First-principles data

Crystal & Space group & System & Theory & Result \\
\hline
Fe$_{2}$GaMoO$_{6}$ & Pna2$_{1}$, no. 33 & - & r²SCAN+U & net magnetic moment μ 0.00 μ_B/atom \\
dichromium carbide & Pnnm, no. 58 & - & PBE & mass per unit volume 6.56 g/cm³; formation energy ΔE$_{cp}$ relative to the most competing phases -3 meV per atom; cohesion energy 5.48 eV per atom; total density of states (TDOS) at E$_{F}$ 0.92 per eV per atom \\
TiCoP & Pnma, no. 62 & double counting: fixed, kelvin: 600 & PBEsol+DMFT at 600 K with a fixed double counting & magnetic-ion character at the poorer band edge in DMFT, set to 0 if gapless or if a wide band determines the gap 0.0 % \\
NaMnSi$_{2}$O$_{6}$ clinopyroxene & - & - & r²SCAN & spin polarisation of the current along its most favourable direction 0.0 %; maximum altermagnetic spin splitting 0.00 eV; average altermagnetic spin splitting 0.000 eV \\